Computed values

1. Si0.5Ge0.5(100)-(2×1) surface with one H on each dimer atom, after Br has replaced 1.6 H per nm², reaction H(surface) + 1/2 Br2(g) → Br(surface) + 1/2 H2(g), 1.23 nm² cell: rev-vdW-DF2//r²SCAN+rVV10 (remark: r2SCAN+rVV10 missed its lab check on metals; one random arrangement of the alloy) mean energy change of the reaction on going from zero to this coverage -1.37 eV
2. Ru(0001) (clean surface), reaction Hf(NMe2)4 → C8H23HfN4* + H* (by C-H scission; Hf(NMe2)4 = tetrakis(dimethylamido)hafnium) at a full inhibitor layer of pivalic acid (bound by tBuCOOH → C5H9O2* + ½ H2; 3.8 per nm²), 1.57 nm² cell: r²SCAN+rVV10 (remark: not checked against measurements) transition-state energy relative to the separated reactants 0.76 eV, reaction barrier from the adsorbed state 1.44 eV, shift of the transition-state energy by the inhibitor, inhibited less uninhibited surface, each at its best site 4.33 eV, ΔE_rxn (separated reactants → adsorbed products) 0.28 eV
3. cubic diamond (carbon), B interstitial (B_i), charge -1, no free-carrier scattering: r²SCAN + T-matrix and Boltzmann transport (remark: this method missed its lab check on dopants that give free carriers) phonon thermal conductivity at 300 K and a defect density of 1 × 10¹⁷ cm⁻³ 2330 W m-1 K-1, 300 K lattice thermal conductivity at a defect density of 1E18 cm-3 2230 W m-1 K-1, lattice thermal conductivity at 300 K for a defect concentration of 1 × 10¹⁹ cm⁻³ 1680 W m-1 K-1, 300 K lattice thermal conductivity at a defect density of 1E20 cm-3 808 W m-1 K-1, κL at 300 K with 1 × 10²¹ defects/cm³ 332 W m-1 K-1
4. gas-phase EI fragmentation IrHF3 + e⁻ → [IrF3]⁺ + H + 2e⁻: r²SCAN-D4//ωB97X-D3(BJ) (remark: not checked against measurements; includes a large, rough spin-orbit shift; a ground state's spin is unsure) thermochemical onset at 0 K 13.18 eV
5. AlN (aluminium nitride), N antisite on the Al site (N_Al), charge +3, spin 1/2, about Cs symmetry, nucleus: N with 4 Al at 1.86 to 1.91 Å, 2.9 Å from the atom with the most spin, mean of 2 alike: hybrid DFT (HSE06) smallest-magnitude principal value of the ¹⁴N hyperfine tensor 1.30 MHz, principal component of A(¹⁴N) with the second-largest magnitude 1.31 MHz, largest-magnitude principal component of the nitrogen-14 hyperfine interaction 8.12 MHz, core contribution to A_iso(¹⁴N) -2.09 MHz
6. w-GaN:B with B at 4.17% of cation sites, (0001) film at -1% biaxial strain, one quasi-random Ga46B2N48 cell, single domain: DFT (LDA) (remark: the same calculation in r2SCAN+rVV10 missed its lab check) d33,f along the film normal 1.50 pm/V
7. S-doped ZnO (P63mc, 2.78% of O sites substituted, 1.2×10²¹ cm⁻³), periodic array of neutral dopants, at the undoped r2SCAN lattice, no spin-orbit coupling: HSE06 on r²SCAN geometries (remark: this method missed its lab check) calculated doping-induced band gap change between the host-like band edges -0.100 eV
8. interstitial H near the interface of amorphous HfO2 on amorphous In2O3, 5.4 Å into the amorphous HfO2 from interface 2, bonded to 1 O at charge +1, bonded to 2 Hf at charge -1: hybrid DFT (HSE06) (remark: one site in one model) net spin moment, q = -1 0.00 μB, shortest bond length of the H atom, to Hf, charge state -1 1.884 Å, IAO partial charge on H (charge state -1) -0.28 e
9. gas-phase ion-pair formation e⁻ + GeN → Ge⁻ + N⁺ + e⁻, parent molecule: germanium mononitride: r²SCAN-D4//ωB97X-D3(BJ) (remark: not checked against measurements) thermochemical onset at 0 K 16.86 eV
10. 4H-SiC (P63mc), interstitial Ti, net spin 3 μB at charge +1 and 2 μB at charge 0: HISS + one-dimensional multiphonon theory with HSE06 coupling (remark: the spin is unsure; from an extrapolated curve; such values missed their lab check badly, and real capture can be far faster) direct NMP electron capture cross section, 300 K, charge state +1 1.5e-14 cm²
11. low-cristobalite SiO2 (101) facet carrying trimethylsilyloxy groups at 2.4/nm² and OH at 2.4/nm², C atom (in a molecule with no bond to the surface; bonded to 2 C and N) of intact adsorbed aniline, coverage 0.61 per nm²: r²SCAN ΔSCF on r²SCAN+rVV10 geometries (remark: not checked against measurements; one of several forms of this termination) C 1s core-electron binding energy shift (ΔCEBE) relative to C bonded to N and 2 C in an isolated aniline molecule -0.95 eV, initial-state part of the C 1s shift (relative to C bonded to N and 2 C in gaseous aniline) -0.06 eV, final-state (screening) part of the C 1s shift (relative to C bonded to N and 2 C in gaseous aniline) -0.89 eV
12. gas-phase Si(SiH3)3⁺ production via e⁻ + Si5H12 → Si(SiH3)3⁺ + SiH3 + 2e⁻: CCSD(T)//ωB97X-D3(BJ) (remark: not checked against measurements) thermochemical onset at 0 K 10.38 eV